Computed values

Ni$_2$PtRu(100) (I$\bar{4}$m2, #119) (7.3 Å film) was studied in DFT-PBEsol, where its density of states within about 0.2 eV of the Fermi level equals 1.659 states/eV per atom.
Mo$_4$W$_2$Ta(110) (I4mm, #107) (8.9 Å film) was studied in DFT-PBEsol (remark: doubtful), where its density of states within about 0.2 eV of the Fermi level equals 0.786 states/eV per atom.
Within HSEsol, the (110) surface of TiVO4 (C2221) (9.2 Å film) is found to have a net moment of 0.17 μB per atom.
The (11-20) surface of Y2CS (P63/mmc) (7.3 Å film) was studied in DFT (LDA), where its electron affinity equals 2.73 eV.
Within DFT-PBEsol, Ti-site Bi in ZnTi$_2$N MAX phase (6.25% Bi) is found to have a density of states within about 0.4 eV of the Fermi level of 0.502 states/eV per atom.
A neutral S vacancy in a sheet of Ta2CS2 (35-atom cell, from the pure elements) was studied in hybrid DFT (HSE06) (remark: doubtful: it includes the strain energy of another functional's geometry), where its defect formation energy equals 2.20 eV.
Within rVV10, GeBi$_2$Se$_4$ (R$\bar{3}$m, #166) is found to have a mean electron mass of 0.14 electron masses.
Within PET-OMat-S (machine-learned potential), MgZr3Co2 (P4/mmm) is found to have an elastic constant C44 of 29.27 GPa, a Poisson's ratio (Hill average) of 0.363, a longitudinal speed of sound in a polycrystal of 4.360 km/s, a transverse speed of sound in a polycrystal of 2.024 km/s and an elastic Debye temperature of 257.2 K.